{"compound": "Hf2ZrGa4", "space_group": "I4/mmm", "method": "r2SCAN meta-GGA", "unscreened plasma energy of free electrons [eV]": 4.30, "least unscreened plasma energy over polarisations [eV]": 3.79, "lowest plasmon [eV]": 16.40, "sunlight absorbed by an opaque piece [%]": 48, "daylight through a 10 nm film [%]": 24, "width of hyperbolic range [eV]": 0.00}
{"compound": "trigonal NaKSO4", "space_group": "P-3m1, No. 164", "method": "r2SCAN meta-GGA", "mean Bader charge (K) [e]": 0.87, "mean Bader charge (Na) [e]": 0.92, "mean Bader charge (S) [e]": 4.06, "mean Bader charge (O) [e]": -1.46}
{"compound": "K3GeTe3", "space_group": "C2/c", "method": "r²SCAN+rVV10", "computed least direct gap with spin-orbit coupling [eV]": 1.46}
{"compound": "K3La2CeS6", "space_group": "C2/m", "method": "r²SCAN+rVV10", "mean electron mass [m_e]": 1.20}
{"compound": "RbZn2MnCl8", "space_group": "P-1", "method": "r²SCAN+U+rVV10", "mean electron mass [m_e]": 3.20}
{"compound": "CsSm2CuSe4", "space_group": "Cmcm", "method": "r²SCAN+rVV10", "mean Bader charge (Cs) [e]": 0.77, "mean Bader charge (Sm) [e]": 1.87, "mean Bader charge (Cu) [e]": 0.35, "mean Bader charge (Se) [e]": -1.21}
{"compound": "MgV2Ir3Sb3", "space_group": "Cc", "method": "r2SCAN meta-GGA", "electrons per atom (filled shells, V 3d)": 3.8, "band centre from the valence band top (filled shells, V 3d) [eV]": -1.82, "electrons per atom (filled shells, Ir 5d)": 8.2, "band centre from the valence band top (filled shells, Ir 5d) [eV]": -3.20, "electrons per atom (filled shells, Sb 5s)": 1.6, "band centre from the valence band top (filled shells, Sb 5s) [eV]": -10.26}
{"compound": "CaRhAl4Si2", "space_group": "P4/mmm", "method": "r2SCAN meta-GGA", "field gradient Vzz (Ca) [×10²¹ V/m²]": 1.19, "field gradient's asymmetry (Ca)": 0.00, "quadrupole coupling size (Ca) [MHz]": 1.17, "highest NQR line (Ca) [MHz]": 0.252, "field gradient Vzz (Rh) [×10²¹ V/m²]": -4.42, "field gradient's asymmetry (Rh)": 0.00}
{"compound": "orthorhombic Ga2Sc", "space_group": "Cmmm, No. 65", "method": "r2SCAN meta-GGA", "elastic constant (C11) [GPa]": 162, "elastic constant (C12) [GPa]": 42.8, "elastic constant (C13) [GPa]": 46.1, "elastic constant (C22) [GPa]": 144, "elastic constant (C23) [GPa]": 52.1, "elastic constant (C33) [GPa]": 149}
{"compound": "cubic WMnPb2O6", "space_group": "Fm-3m, No. 225", "method": "r²SCAN+U", "Neel temperature [K]": 13, "mean field temperature [K]": 21, "Curie Weiss temperature [K]": -63, "magnon bandwidth [meV]": 4.3}
{"compound": "Sr4PaNp3N8", "space_group": "R-3m", "method": "r2SCAN meta-GGA", "plasma frequency [eV]": 1.25, "rms Fermi velocity [×10⁵ m/s]": 2.02, "resistivity times mean free path [×10⁻¹⁶ Ω m²]": 67.0, "lowest plasma frequency [eV]": 1.07, "highest plasma frequency [eV]": 1.33, "resistivity times mean free path along best axis [×10⁻¹⁶ Ω m²]": 55.6}
{"compound": "tetragonal Ca2OTe", "space_group": "P4/nmm, No. 129", "method": "r²SCAN shifted to the HSE06 gap", "refractive index at long wavelengths": 2.25, "electronic permittivity": 5.06, "refractive index at 589 nm": 2.37, "birefringence at long wavelengths": 0.088, "birefringence at 589 nm": 0.125, "Abbe number": 13}
{"compound": "BaAg8S5", "space_group": "P21/m", "method": "r2SCAN meta-GGA", "mean electron mass [m_e]": 0.35}
{"compound": "trigonal CdMg2K3H9", "space_group": "P-3m1, No. 164", "method": "r2SCAN meta-GGA", "distance to the next valence band [eV]": 1.26}
{"compound": "monoclinic Ba6Sb3As", "space_group": "P21/c, No. 14", "method": "r²SCAN+rVV10 shifted to the HSE06 gap", "refractive index at 589 nm (along a)": 3.72, "refractive index at 589 nm (perpendicular to the ab plane)": 3.86, "refractive index at 589 nm (along b)": 3.97}
{"compound": "orthorhombic Al3GaV12", "space_group": "Pmmm, No. 47", "method": "r2SCAN meta-GGA", "mean Bader charge (V) [e]": 0.21, "mean Bader charge (Ga) [e]": -1.23, "mean Bader charge (Al) [e]": -0.45}